Computed values

When C substituting for O (site 1 of 2) in Cu4O3 (I41/amd) (1 in 12) is calculated with EV93, the density of electronic states g(E) within roughly 0.4 eV on either side of the Fermi level is 0.265 states/eV per atom, the spin polarization ratio near the Fermi energy is 0.56 %, the total spin moment per cell is 3.436 μB and the maximum spin magnetic moment on a single atom is 0.472 μB.
We ran hybrid DFT (HSE06) on a neutral Zn vacancy defect (site 3 of 5) in MgCd₂Zn₅O₈ (magnesium cadmium zinc oxide) (Pm) (32-atom cell, from the pure elements) (remark: doubtful: it includes the strain energy of another functional's geometry) and found that its ΔEf is 6.71 eV.
When Mn at the Zr position in Zr₃Ti₃Sn₂Si (zirconium titanium tin silicide) (P6̄2m) (1 in 9) is calculated with SevenNet-0 (machine-learned potential), the substitution energy E_sub is 1.39 eV.
When a neutral O vacancy defect in KAs₄O₆Br (P6/mmm) (36-atom cell) is calculated with RS-DDH, the computed maximum bandgap in the neighbourhood of the Fermi energy is 3.943 eV and the computed E_LUMO − E_HOMO is 3.943 eV.
We ran DFT (PBEsol) on an atomically thin sheet of CdAt₂ (R3̄m) (4 layers) and found that its ionization potential is 5.77 eV.
When a (112̄0)-oriented surface of Co-Cu-Al compound CoCu₂Al₃ (P3m1) (8.2 Å film) is calculated with hybrid DFT (HSE06), the net magnetic moment μ is 0.27 Bohr magnetons per atom.
When Ge6Se5S (Imm2) is calculated with PET-MAD-S 1.6 (machine-learned potential) (remark: doubtful: it includes the strain energy of another functional's geometry), the mixing energy relative to GeS and GeSe in the Amm2 structure is 2.942 meV atom⁻¹.
We ran DFT (r2SCAN) on Re substituting for Ni in NiSi2 (Fm-3m) (1 in 8) and found that its density of electronic states g(E) within roughly 0.4 eV on either side of the Fermi level is 0.241 states/eV per atom.